Simulation summary

Within PBE, HfSnSi2O8 in Fmm2 is found to have an electron effective mass m* of 0.97 m_0.
Tl2ScAlF8 in I4/mmm was studied in r2SCAN, where its electron effective mass m* equals 0.59 m_0.
Within r²SCAN+D4, In2SeS in P-3m1 is found to have an electron effective mass m* of 0.15 m_0.
Al4PAs3 in Pmm2 was studied in PBE, where its electron effective mass m* equals 0.31 m_0.
Within MS2, Cs2TeSe4 in C2/m is found to have an electron effective mass m* of 0.45 m_0.
Pb2TiSnO6 in Fm-3m was studied in PBE, where its electron effective mass m* equals 0.30 m_0.
Ge2SeS3 in Cm was studied in PBE+D3(BJ), where its electron effective mass m* equals 0.56 m_0.
InAl2P2As in P3m1 was studied in PBE, where its electron effective mass m* equals 0.35 m_0.